First-principles data

formula & symmetry & theory & result \\
\hline
Nb$_2$Ir$_2$InBi intermetallic & #122 & r2SCAN shifted to the HSE06 gap & refractive index at 589 nm (across c) 6.08; refractive index at 589 nm (along c) 6.30 \\
thallium platinum fluoride (TlPtF$_6$) & #148 & r2SCAN shifted to the HSE06 gap & refractive index at 589 nm (across c) 1.91; refractive index at 589 nm (along c) 2.00 \\
AgInGa2Br8 & P-3 & r2SCAN+rVV10 shifted to the HSE06 gap & refractive index at 589 nm (across c) 2.05; refractive index at 589 nm (along c) 2.03 \\
YAgTeSe & Cmm2 & r2SCAN+rVV10 shifted to the HSE06 gap & refractive index at 589 nm (along a) 3.40; refractive index at 589 nm (along b) 3.50; refractive index at 589 nm (along c) 3.58 \\
potassium mercury manganese bromide (KHg$_2$MnBr$_8$) & #2 & r2SCAN+U+rVV10 shifted to the HSE06 gap & refractive index at 589 nm (at 38° from b) 1.91; refractive index at 589 nm (at 49° from c) 1.95; refractive index at 589 nm (at 44° from a) 2.54 \\
SrWON$_2$ & #29 & r2SCAN shifted to the HSE06 gap & refractive index at 589 nm (along a) 3.46; refractive index at 589 nm (along b) 2.92; refractive index at 589 nm (along c) 2.82 \\
K3NaCu2F9 & P-3m1 & r2SCAN shifted to the HSE06 gap & refractive index at 589 nm (across c) 1.88; refractive index at 589 nm (along c) 1.76 \\
CsAcMnSe3 & Cmcm & r2SCAN+rVV10 shifted to the HSE06 gap & refractive index at 589 nm (along a) 2.31; refractive index at 589 nm (along b) 2.16; refractive index at 589 nm (along c) 2.33 \\
Sr2Pd3O8 & C2/m & r2SCAN shifted to the HSE06 gap & refractive index at 589 nm (perpendicular to the bc plane) 2.36; refractive index at 589 nm (along c) 2.62; refractive index at 589 nm (along b) 2.63 \\
ZnV$_4$(PO$_4$)$_6$ & #2 & r2SCAN+U shifted to the HSE06 gap & refractive index at 589 nm (at 23° from c) 1.96; refractive index at 589 nm (at 22° from b) 2.00; refractive index at 589 nm (at 15° from a) 2.17 \\
rubidium iron chromium oxide (RbFeCr$_2$O$_8$) & #62 & r2SCAN+U shifted to the HSE06 gap & refractive index at 589 nm (along a) 2.24; refractive index at 589 nm (along b) 2.28; refractive index at 589 nm (along c) 2.26 \\
barium tin phosphide (Ba$_3$Sn$_2$P$_4$) & #14 & r2SCAN+rVV10 shifted to the HSE06 gap & refractive index at 589 nm (at 53° from a) 3.59; refractive index at 589 nm (along b) 3.87; refractive index at 589 nm (at 31° from c) 3.93 \\
Hg$_3$(SeO$_4$)(TeO$_3$)$_2$ & #4 & r2SCAN+rVV10 shifted to the HSE06 gap & refractive index at 589 nm (nearly perpendicular to the bc plane) 2.11; refractive index at 589 nm (along b) 2.22; refractive index at 589 nm (at 6° from c) 2.24 \\
TlSbH2Cl8 & P-1 & r2SCAN+rVV10 shifted to the HSE06 gap & refractive index at 589 nm (at 17° from a) 1.82; refractive index at 589 nm (nearly perpendicular to the ac plane) 1.84; refractive index at 589 nm (at 8° from c) 1.90 \\
erbium yttrium magnesium sulfide (ErYMgS$_4$) & #74 & r2SCAN shifted to the HSE06 gap & refractive index at 589 nm (along a) 2.35; refractive index at 589 nm (along b) 2.34; refractive index at 589 nm (along c) 2.35 \\
Ba6RhAs2I3 & C2/m & r2SCAN+rVV10 shifted to the HSE06 gap & refractive index at 589 nm (perpendicular to the ab plane) 3.34; refractive index at 589 nm (along a) 3.74; refractive index at 589 nm (along b) 3.76 \\
Li2US4 & Imma, No. 74 & r2SCAN shifted to the HSE06 gap with spin–orbit coupling & refractive index at 589 nm (along a) 2.59; refractive index at 589 nm (along b) 3.32; refractive index at 589 nm (along c) 3.01 \\
strontium scandium rhodium oxide (Sr$_2$ScRhO$_5$) & #36 & r2SCAN shifted to the HSE06 gap & refractive index at 589 nm (along a) 2.35; refractive index at 589 nm (along b) 2.18; refractive index at 589 nm (along c) 2.10 \\
promethium scandium rhodium oxide (Pm$_2$ScRhO$_6$) & #14 & r2SCAN shifted to the HSE06 gap & refractive index at 589 nm (perpendicular to the ab plane) 2.21; refractive index at 589 nm (along a) 2.23; refractive index at 589 nm (along b) 2.26 \\
cesium potassium lead oxide (CsKPbO$_3$) & #15 & r2SCAN shifted to the HSE06 gap & refractive index at 589 nm (at 5° from a) 1.88; refractive index at 589 nm (nearly perpendicular to the ab plane) 1.98; refractive index at 589 nm (along b) 1.99 \\
TmBi2O4I & P4/mmm & r2SCAN shifted to the HSE06 gap & refractive index at 589 nm (across c) 2.58; refractive index at 589 nm (along c) 2.49 \\
rubidium sodium zinc telluride (RbNaZnTe$_2$) & #15 & r2SCAN+rVV10 shifted to the HSE06 gap & refractive index at 589 nm (along b) 2.38; refractive index at 589 nm (nearly perpendicular to the bc plane) 2.39; refractive index at 589 nm (at 3° from c) 2.50 \\
RbGe$_2$N$_3$ & #36 & r2SCAN shifted to the HSE06 gap & refractive index at 589 nm (along a) 2.31; refractive index at 589 nm (along b) 2.20; refractive index at 589 nm (along c) 2.21 \\
BaBiSe3 & P212121 & r2SCAN+rVV10 shifted to the HSE06 gap & refractive index at 589 nm (along a) 3.78; refractive index at 589 nm (along b) 3.29; refractive index at 589 nm (along c) 4.26 \\
C$_3$H$_6$S$_4$ & #14 & r2SCAN+rVV10 shifted to the HSE06 gap & refractive index at 589 nm (at 5° from a) 1.96; refractive index at 589 nm (nearly perpendicular to the ab plane) 2.01; refractive index at 589 nm (along b) 2.09 \\
Li3CeBi2 & P-3m1, No. 164 & r2SCAN shifted to the HSE06 gap & refractive index at 589 nm (across c) 4.19; refractive index at 589 nm (along c) 3.72 \\
barium europium protactinium oxide (Ba$_2$EuPaO$_6$) & #14 & r2SCAN shifted to the HSE06 gap & refractive index at 589 nm (perpendicular to the ab plane) 1.95; refractive index at 589 nm (along b) 1.96; refractive index at 589 nm (along a) 1.97 \\
bismuth cobalt titanium oxide (Bi$_2$CoTiO$_6$) & #6 & r2SCAN+U shifted to the HSE06 gap & refractive index at 589 nm (at 14° from a) 2.33; refractive index at 589 nm (along b) 2.40; refractive index at 589 nm (at 15° from c) 2.42 \\
calcium lanthanum vanadium oxide (CaLa$_3$VO$_8$) & #63 & r2SCAN shifted to the HSE06 gap & refractive index at 589 nm (along a) 2.04; refractive index at 589 nm (along b) 2.00; refractive index at 589 nm (along c) 2.03 \\
lithium neodymium terbium selenide (Li$_3$NdTb$_2$Se$_6$) & #12 & r2SCAN shifted to the HSE06 gap & refractive index at 589 nm (perpendicular to the ab plane) 2.57; refractive index at 589 nm (along a) 2.72; refractive index at 589 nm (along b) 2.72 \\
Ba2CeZrS6 & P21/c & r2SCAN+rVV10 shifted to the HSE06 gap & refractive index at 589 nm (at 7° from a) 2.96; refractive index at 589 nm (along b) 2.98; refractive index at 589 nm (nearly perpendicular to the ab plane) 2.98 \\
cesium rubidium sodium sulfide (CsRbNa$_2$S$_2$) & #99 & r2SCAN+rVV10 shifted to the HSE06 gap & refractive index at 589 nm (across c) 1.96; refractive index at 589 nm (along c) 1.98 \\